Calculated properties

Compound & Space group & System & expt. & Theory & Remark & Result \\
\hline
LuNiSn2 & C2/m & no spin & - & DFT-r2SCAN & - & V/N 22 Å3/atom \\
hexagonal DyNiAl & P$\bar{6}$2m, hexagonal & - & saturation moment per atom = 2 μB (Fe2P type, polycrystal, 4 K, spontaneous, extrapolated to zero field, magnetisation) & DFT-r2SCAN & 4f moments left out & net magnetization 0.0 μB/atom \\
2H delafossite YCuO$_2$ & - & - & - & r²SCAN+U+rVV10 & - & ρ 5.03 g/cc; decomposition energy (negative if stable) 25 meV per atom \\
rhombohedral Y$_2$AsS & R$\bar{3}$m, rhombohedral & - & - & DFT-r2SCAN & - & ρ 5.16 g/cc; decomposition energy (negative if stable) 2 meV per atom; density of states at the Fermi energy 0.30 per eV per atom \\
monoclinic Li$_5$Ni$_2$Fe$_5$O$_{12}$ & C2, monoclinic & - & - & r²SCAN+U & - & V/N 9 Å3/atom \\
tetragonal Sr$_2$RuNbO$_6$ & I4/m, tetragonal & - & - & DFT-r2SCAN & - & largest atomic magnetic moment 0.63 μB; magnetization 0.09 T; magnitude of the spin polarization at the Fermi level 100 %; E(lowest non-FM order) − E(FM) 40 meV per magnetic atom \\
orthorhombic MoCoB & Pnma, orthorhombic & - & - & DFT-PBEsol & - & ρ 9.21 g/cc; decomposition energy (negative if stable) -41 meV per atom; density of states at the Fermi energy 0.30 per eV per atom \\
spinel magnesium chromite & - & (3 1 1) slab & - & DFT-r2SCAN & - & E$_{surf}$ 2.0 J/m2 \\